compound & space group & system & functional & remark & highest-frequency Γ mode without LO–TO splitting [cm⁻¹] \\
\hline
C8H7BrO2Ru & P-1 & at 2 GPa & rVV10 & without LO-TO splitting & 3212 \\
monoclinic Ni$_3$CuNb$_8$ & C2/m, no. 12 & - & PBEsol & without LO-TO splitting & 261 \\